Calculated properties

ordered Mg0.6Zn0.4O (110) surface (space group I4/mmm), t_film = 6.4 Å; DFT-r2SCAN (remark: doubtful: it includes the strain energy of another functional's geometry); surface energy: 1.06 J/m2
ordered Mg0.5Zn0.5O (11-20) surface (space group P3m1), t_film = 9.9 Å; DFT-PBE; mean distance to the nearest neighbour: 1.946 Å; distance between the film's outermost nuclei: 8.286 Å; shortest distance between two atoms: 1.881 Å
Na2S, thin film exposing the (111) face, ≈11-Å-thick layer; MS2; electron affinity: 1.28 eV
InAlPAs (space group P3m1), (11-20) surface, 10.3 Å film; HSE06@PBE; calculated band gap: 1.87 eV
Sn3Ge6Si (space group Cm); DFT-PBE; calculated gap between filled and empty levels: 0.000 eV
cubic BAs (space group F-43m), (110) surface, 8.5 Å film; PBEsol+D3; ionization energy: 5.09 eV
Y2TaNbO8 (space group C2), La substituting for Y (site 2 of 2), 1 in 4; DFT-PBE; substitution energy: 0.35 eV
ordered Al0.5Ga0.5Sb (space group Pmn2_1); DFT-PBE; density: 4.689 g/cm³; mean distance to the nearest neighbour: 2.692 Å; lattice constant a: 4.406 Å; lattice constant b: 8.811 Å; lattice constant c: 6.207 Å; mean distance from Al to its 4 nearest neighbours: 2.697 Å